Simulation summary

With PBE, we obtain for CoNi$_2$Ru (F$\bar{4}$3m, no. 216) (remark: doubtful) a net moment of 1.13 μB/atom.

Calculations on As$_2$BaCr$_2$ (I4/mmm, no. 139) with RPBE yield a net moment of 0.00 μB/atom.

Calculations on Ba$_2$Co$_3$KO$_6$ (Fmm2, no. 42) with r2SCAN yield a net moment of 0.18 μB/atom.

With PBEsol, we obtain for FeNbSe4 (P2/m) a net moment of 0.00 μB/atom.

With r2SCAN, we obtain for AgBa$_2$Co$_3$O$_6$ (Fmmm, no. 69) a net moment of 0.00 μB/atom.

With PBE+U, we obtain for Na4AuFeO5 (Cmcm) a net moment of 0.00 μB/atom.

With PBE, we obtain for InMo$_4$Se$_8$ (F$\bar{4}$3m, no. 216) a net moment of 0.07 μB/atom.

Calculations on FeMg$_3$Te$_4$ (P$\bar{4}$m2, no. 115) ((110) biaxial strain, ε = +2.4%) with LDA yield a net moment of 0.00 μB/atom.